{"formula": "the gas-phase ion-pair formation e⁻ + Sn(OEt) → Sn⁻ + OEt⁺ (rearranged) + e⁻", "xc": "B2GP-PLYP-D3(BJ)//ωB97X-D3(BJ)", "remark": "not checked against measurements", "thermochemical threshold energy at 0 K [eV]": 8.38}